Calculated properties

* La5N4Sb [C2/m, #12]: DFT (PBEsol) average Sb-site bond length (6 nearest neighbors) 3.343 Å
* TiMgO3 [P4mm, #99], with the lattice vectors of MgHfO3: GW (G0W0@PBE) calculated direct band gap 5.393 eV [measured: unstrained TiMgO3 (geikielite, R-3): band gap 3.7 eV]